r²SCAN molecular dynamics run on amorphous HfO2 with 6.7 OH per nm², then modified (added HF: 1.7 per nm²), recoil ejection of HfF(OH) from the surface, kick along the outward normal to the group HfF(OH) as a whole, which has 4 Hf-O bonds to the surface and whose Hf lies 2.06 Å below the highest atom, 1.19 nm² cell at 0 K, one trajectory after a recoil of 10.69 eV, the departing fragment being the kicked atoms with any ligands that hung on them, less any that have broken away (remark: may be off, as the trajectory didn't conserve energy well; a learned potential made the glass) finished: magnetization inside the outgoing fragment's atomic spheres at 264.75 fs = 0.00 μB, magnetization inside the outgoing fragment's atomic spheres at 343.86 fs = 0.00 μB
r²SCAN molecular dynamics run on OH-terminated a-InGaZnO4, reconstructed, then dosed with HF at 3.4 nm⁻², recoil ejection of ZnF from the surface, single trajectory, E_recoil = 8.927 eV, ZnF with its bridging ligands kicked collectively along the outward normal, 3 Zn–O + 1 F–Zn bonds to the surface, Zn depth 1.29 Å below the top atom, cell area 1.16 nm², 0 K, leaving fragment = kicked atoms + ligands still attached − any lost (remark: may be off, as the trajectory didn't conserve energy well; a learned potential made the glass) finished: magnetization inside the outgoing fragment's atomic spheres at 11.8 fs = 0.00 μB, magnetization inside the outgoing fragment's atomic spheres at 23.8 fs = 0.00 μB, magnetization inside the outgoing fragment's atomic spheres at 35.8 fs = 0.00 μB, magnetization inside the outgoing fragment's atomic spheres at 50.8 fs = 0.00 μB, magnetization inside the outgoing fragment's atomic spheres at 67.3 fs = 0.00 μB, magnetization inside the outgoing fragment's atomic spheres at 88.3 fs = 0.00 μB